Cs2PdCl2F2 in Cmmm, #65 by r2SCAN+rVV10 → field gradient Vzz (Cs) 7.81 ×10²¹ V/m², field gradient's asymmetry (Cs) 0.26, quadrupole coupling size (Cs) 0.647 MHz, highest NQR line (Cs) 0.138 MHz, field gradient Vzz (Cl) 17.3 ×10²¹ V/m², field gradient's asymmetry (Cl) 0.06
LiCuNpS3 in Cmcm, #63 by DFT-r2SCAN → field gradient Vzz (Li) -0.054 ×10²¹ V/m², field gradient's asymmetry (Li) 0.34, quadrupole coupling size (Li) 0.052 MHz, highest NQR line (Li) 0.026 MHz, field gradient Vzz (Cu) 0.68 ×10²¹ V/m², field gradient's asymmetry (Cu) 0.21
LiMn(CO3)(SO4) in P21 by r2SCAN+U → field gradient Vzz (Li) 0.154 ×10²¹ V/m², field gradient's asymmetry (Li) 0.94, quadrupole coupling size (Li) 0.149 MHz, highest NQR line (Li) 0.085 MHz, field gradient Vzz (Mn) 3.69 ×10²¹ V/m², field gradient's asymmetry (Mn) 0.89
HfZrSe6 in Pm by r2SCAN+rVV10 → field gradient Vzz (Hf) 3.67 ×10²¹ V/m², field gradient's asymmetry (Hf) 0.53, quadrupole coupling size (Hf) 299 MHz, highest NQR line (Hf) 62.2 MHz, field gradient Vzz (Zr) 0.85 ×10²¹ V/m², field gradient's asymmetry (Zr) 0.45
Sc5CuAg4 in P4/mmm, #123 by DFT-r2SCAN → field gradient Vzz (Cu) 0.73 ×10²¹ V/m², field gradient's asymmetry (Cu) 0.00, quadrupole coupling size (Cu) 3.86 MHz, highest NQR line (Cu) 1.93 MHz
KBa2V2F11 in C2/m by r2SCAN+U → field gradient Vzz (K) -1.50 ×10²¹ V/m², field gradient's asymmetry (K) 0.20, quadrupole coupling size (K) 2.18 MHz, highest NQR line (K) 1.10 MHz, field gradient Vzz (Ba) -2.46 ×10²¹ V/m², field gradient's asymmetry (Ba) 0.17
CsKTcF6 in P-31c by DFT-r2SCAN → field gradient Vzz (Cs) -0.117 ×10²¹ V/m², field gradient's asymmetry (Cs) 0.00, quadrupole coupling size (Cs) 0.0097 MHz, highest NQR line (Cs) 0.0021 MHz, field gradient Vzz (K) 2.26 ×10²¹ V/m², field gradient's asymmetry (K) 0.00
C5H6BrClN4 in C2/c, #15 by r2SCAN+rVV10 → field gradient Vzz (Br) 78.9 ×10²¹ V/m², field gradient's asymmetry (Br) 0.03, quadrupole coupling size (Br) 589 MHz, highest NQR line (Br) 294 MHz, field gradient Vzz (Cl) 34.7 ×10²¹ V/m², field gradient's asymmetry (Cl) 0.17
LaY2C6 in C2/m, #12 by DFT-r2SCAN → field gradient Vzz (La) -17.6 ×10²¹ V/m², field gradient's asymmetry (La) 0.49, quadrupole coupling size (La) 87.7 MHz, highest NQR line (La) 18.3 MHz, field gradient Vzz (Y) -12.8 ×10²¹ V/m², field gradient's asymmetry (Y) 0.08
6R-CaSi2 in R-3m, #166 by DFT-r2SCAN → field gradient Vzz (Ca) -0.08 ×10²¹ V/m², field gradient's asymmetry (Ca) 0.00, quadrupole coupling size (Ca) 0.080 MHz, highest NQR line (Ca) 0.017 MHz
KBiMgSe3 in P21/m by r2SCAN+rVV10 → field gradient Vzz (K) -0.26 ×10²¹ V/m², field gradient's asymmetry (K) 0.29, quadrupole coupling size (K) 0.386 MHz, highest NQR line (K) 0.196 MHz, field gradient Vzz (Bi) -14.3 ×10²¹ V/m², field gradient's asymmetry (Bi) 0.18
Fr2LiPS4 in Fddd by r2SCAN+rVV10 → field gradient Vzz (P) 0.115 ×10²¹ V/m², field gradient's asymmetry (P) 0.61, field gradient Vzz (S) 19.0 ×10²¹ V/m², field gradient's asymmetry (S) 0.03, quadrupole coupling size (S) 31.9 MHz, highest NQR line (S) 15.9 MHz